Simulation summary

RuAl(110) with 1.0 bromine atoms per square nanometre on the terrace, etch step *Al + *Br → AlBr(g) (the Al is an adatom, and takes Br from the terrace), 1.00 nm² cell | r²SCAN+rVV10 (remark: not checked against measurements; r2SCAN+rVV10's magnetism here may be an artefact) | activation barrier: 0.55 eV | reverse barrier from the adsorbed products: 0.54 eV | maximum energy climb along the path through desorption, from any state to a later one: 3.52 eV
amorphous SiO2 surface with a coverage of 4.1 OH/nm², etch step (*O)SiF3 + COF2(g) → *OCOF + SiF4(g) (COF2 breaking the last Si-O back bond; once the site has reacted with 2 HF), at the Si that starts bonded to F at 1.56, F at 1.57, F at 1.57 and O at 1.60 Å, whose 1.60 Å bond breaks, 1.45 nm² cell | r²SCAN+rVV10 (remark: this method missed its lab check on barriers; one patch of a glass that a learned potential made; one site of one small amorphous model; the surface is metastable, as it has a lower form) | activation barrier relative to the adsorbed reactants: 1.72 eV | energy of the transition state with respect to the infinitely separated reactants: 1.23 eV | reverse barrier from the adsorbed products: 1.74 eV | overall activation barrier including desorption (largest uphill energy difference from any state to a later one): 1.72 eV
bare TiN(100), reaction Ru(tmm)(CO)3 → Ru(tmm)(CO)2* + CO* (Ru(tmm)(CO)3 = tricarbonyl(trimethylenemethane)ruthenium) at a full inhibitor layer of pivalic acid (bound by tBuCOOH → C5H9O2* + ½ H2; 3.9 per nm²), 1.78 nm² cell | optB88-vdW//r²SCAN+rVV10 (remark: not checked against measurements; from a constrained structure, not a true saddle; its electronic state is in doubt; the reference layer relaxed to a lower form) | activation energy from the adsorbed state: 5.91 eV
OH-terminated amorphous Al2O3 (7.2 OH nm⁻²), reaction OH* + PhSH → SPh* + H2O (PhSH = benzenethiol), 1.11 nm² cell | r²SCAN+rVV10 (remark: this method missed its lab check on barriers; a lower path may exist; one patch of a glass that a learned potential made; the slab has a lower form) | activation energy from the adsorbed state: 0.76 eV | energy of the transition state with respect to the separated reactants: -0.31 eV
W(110) whose terrace holds 8.0 O atoms per nm², etch step *WO + *O → WO2(g) (the W is an adatom, and takes O from the terrace), 1.13 nm² cell | RPBE//r²SCAN+rVV10 (remark: not checked against measurements) | activation barrier: 0.34 eV | reverse barrier from the adsorbed products: 0.17 eV | maximum energy climb along the path through desorption, from any state to a later one: 3.85 eV
Si(100)(2×1) with two F atoms per dimer (one on each Si), etch step (*Si)CF3 → *SiF + CF2(g) (CF2 leaving; once the site has reacted with 2 F2; C in place of the reacting Si atom), 1.18 nm² cell | rev-vdW-DF2//r²SCAN+rVV10 (remark: r2SCAN+rVV10 missed its lab check on barriers; a lower path may exist; other bonds change too; the saddle covers only part of the step) | energy barrier: 1.23 eV | overall activation barrier including desorption (largest uphill energy difference from any state to a later one): 1.32 eV
Cl/Si(001)-(2×1) with one subsurface Ge atom under the active site, reaction SiH4(g) + Cl* → H* + SiH3Cl(g) (exchange with a surface group; the two bonds swap partners) at a surface Si atom, 2.36 nm² cell | r²SCAN+rVV10 (remark: not checked against measurements) | activation barrier relative to the adsorbed state: 1.58 eV | ETS − E(separated reactants): 1.45 eV | reverse barrier from the adsorbed products: 1.37 eV
β-phase Si3N4(0001) covered by 6.0 OH and 6.0 NH per nm², reaction O-H* + Hf(MeCp)2Me(OMe) → O-Hf(MeCp)2Me* + MeOH (Hf(MeCp)2Me(OMe) = methoxo(methyl)bis(methylcyclopentadienyl)hafnium), 1.50 nm² cell | HSE06-D3(BJ)//r²SCAN+rVV10 (remark: r2SCAN+rVV10 missed its lab check on barriers; the slab has a lower form) | activation energy from the adsorbed state: 0.78 eV | energy of the transition state with respect to the separated reactants: -0.40 eV
bare Ge(100), with buckled dimers (p(2×2)), reaction SiH2Cl2 → SiH2Cl* + Cl*, 1.28 nm² cell | rev-vdW-DF2//r²SCAN+rVV10 (remark: r2SCAN+rVV10 missed its lab check on barriers; a lower path may exist) | activation energy from the adsorbed state: 0.32 eV | energy of the transition state with respect to the separated reactants: -0.09 eV
bare Mo(110), reaction BuCN → C5H8N* + H* (by C-H scission; BuCN = pentanenitrile), 1.12 nm² cell | optB88-vdW//r²SCAN+rVV10 (remark: r2SCAN+rVV10 missed its lab check on barriers) | activation energy from the adsorbed state: 0.86 eV | energy of the transition state with respect to the separated reactants: -2.49 eV
bare TiSi2(001) in the C54 phase, reaction HfCp(NMe2)3 → Hf(C5H5)(NMe2)2* + NMe2* (HfCp(NMe2)3 = (cyclopentadienyl)tris(dimethylamido)hafnium), 1.57 nm² cell | r²SCAN+rVV10 (remark: this method missed its lab check on barriers; a higher saddle may lie on the way; other bonds change too; the adsorbed molecule has a nearly broken bond; the slab has a lower form) | activation energy from the adsorbed state: 0.02 eV
β-ZrF4 (100) surface, ligand transfer F* + AlH(CH3)2 → H* + AlF(CH3)2, which hands H to a top Zr atom (originally bonded to 6 F), 1.54 nm² cell | rev-vdW-DF2//r²SCAN+rVV10 (remark: r2SCAN+rVV10 missed its lab check on barriers; a higher saddle may lie on the way; a lower path may exist) | activation barrier relative to the adsorbed state: 0.57 eV | ETS − E_separated reactants: -0.93 eV | reverse barrier from the adsorbed products: 0.27 eV | maximum energy climb along the path through desorption, from any state to a later one: 2.04 eV
clean copper (111) surface, reaction Zr(NMe2)4 → C8H23N4Zr* + H* (by C-H scission; Zr(NMe2)4 = tetrakis(dimethylamido)zirconium), 0.88 nm² cell | optB88-vdW//r²SCAN+rVV10 (remark: r2SCAN+rVV10 missed its lab check on barriers; crowded by its periodic images) | activation energy from the adsorbed state: 0.82 eV | energy of the transition state with respect to the separated reactants: -0.86 eV
hydroxylated monoclinic HfO2(-111), with 2.3 terminal OH and 2.3 bridging OH per nm², reaction O-H* + SiH3(NSi2H6) → O-SiH3* + disilazane (first ligand exchange), 1.31 nm² cell | RPBE//r²SCAN+rVV10 (remark: r2SCAN+rVV10 missed its lab check on barriers; a more strongly bound state lies off this path; other bonds change too) | activation barrier relative to the adsorbed state: 0.48 eV
Cu2O(100) with 5.6×10¹⁴ cm⁻² bridging OH (copper native oxide model), reaction Ru(acac)2(CO)2 → Ru(acac)(CO)2* + acac* (Ru(acac)2(CO)2 = bis(acetylacetonato)dicarbonylruthenium), 1.43 nm² cell | optB88-vdW//r²SCAN+rVV10 (remark: r2SCAN+rVV10 missed its lab check on barriers; a lower path may exist) | activation energy from the adsorbed state: 1.15 eV | energy of the transition state with respect to the separated reactants: 0.00 eV
bare AlN(10-10), etch step CHF3(g) → CF2 (near the surface, with no covalent bond to it) + F (on 1 Al) + H (on 1 N) (CHF3 breaking its C-F bond), 0.93 nm² cell | HSE06-D3(BJ)//r²SCAN+rVV10 (remark: not checked against measurements) | activation barrier relative to the adsorbed reactants: 0.48 eV | energy of the transition state with respect to the infinitely separated reactants: -0.21 eV | back-reaction barrier: 0.97 eV